DFT results

PBE run on W3MoSi8 [Pmmm], germanium at the silicon position (next to 5 Si and 5 W), substitution level 1/16 finished: density of electronic states g(E) within roughly 0.4 eV on either side of the Fermi level = 0.146 states/eV per atom
PBEsol run on MgCo6Si6 [P6/mmm] finished: density of electronic states g(E) within roughly 0.4 eV on either side of the Fermi level = 0.470 states/eV per atom
SCAN run on Ti2SeS [Imm2], Te substituting for Se, 25% Te finished: density of electronic states g(E) within roughly 0.4 eV on either side of the Fermi level = 0.319 states/eV per atom
PBEsol run on zirconium trialuminide [C2/m], tungsten at the zirconium position, substitution level 1/8 finished: density of electronic states g(E) within roughly 0.4 eV on either side of the Fermi level = 0.304 states/eV per atom
r²SCAN run on TaWMoS6 [Cm], neutral tungsten-on-sulfur antisite defect (site 5 of 6), supercell size: 27 atoms finished: density of electronic states g(E) within roughly 0.4 eV on either side of the Fermi level = 0.173 states/eV per atom
PBEsol run on Ti5Ga4 [P63/mcm], hafnium at the titanium position (14-fold site), 5% Hf doping finished: density of electronic states g(E) within roughly 0.4 eV on either side of the Fermi level = 1.038 states/eV per atom
PBE+D3 run on CuGaGe2O6 [R3], neutral vacant germanium site (site 1 of 2), supercell size: 40 atoms (remark: doubtful) finished: density of electronic states g(E) within roughly 0.4 eV on either side of the Fermi level = 0.279 states/eV per atom
PBE run on InAl4 [I4/mmm], neutral B interstitial, 25-atom cell (remark: doubtful: the k-mesh, or the interpolation on it, may be too coarse) finished: density of electronic states g(E) within roughly 0.4 eV on either side of the Fermi level = 0.421 states/eV per atom
AM05 run on BaMg2Zn2Si3 [P-4m2] finished: density of electronic states g(E) within roughly 0.4 eV on either side of the Fermi level = 0.176 states/eV per atom
PBE run on In2GaTe3 [Immm] finished: density of electronic states g(E) within roughly 0.4 eV on either side of the Fermi level = 0.410 states/eV per atom
BLYP run on Zn2La [Fd-3m], aluminum at the zinc position, 25% Al doping finished: density of electronic states g(E) within roughly 0.4 eV on either side of the Fermi level = 0.718 states/eV per atom
PBEsol run on Cu2NF [P-4m2], carbon at the nitrogen position, 12.5% C doping finished: density of electronic states g(E) within roughly 0.4 eV on either side of the Fermi level = 0.339 states/eV per atom
LDA run on AgCu2Sn [P21/m], iron at the copper position (next to 2 Ag, 6 Cu and 4 Sn), 6.25% Fe doping finished: density of electronic states g(E) within roughly 0.4 eV on either side of the Fermi level = 0.324 states/eV per atom, spin polarization ratio near the Fermi energy = -18.69 %, total spin magnetic moment of the cell = 2.147 Bohr magnetons, maximum local spin moment = 2.015 Bohr magnetons
PBE run on Sr3Li [Fm-3m] finished: density of electronic states g(E) within roughly 0.4 eV on either side of the Fermi level = 0.970 states/eV per atom, ρ0λ averaged over transport directions = 25.12 10⁻¹⁶ Ω m²
r²SCAN run on TaTi2Se6, phosphorus at the selenium position (next to 3 Ti) in a sheet, 5.56% P doping finished: density of electronic states g(E) within roughly 0.4 eV on either side of the Fermi level = 0.380 states/eV per atom
LDA run on molybdenum [Im-3m], substitutional tungsten dopant, 12.5% W doping finished: density of electronic states g(E) within roughly 0.4 eV on either side of the Fermi level = 0.589 states/eV per atom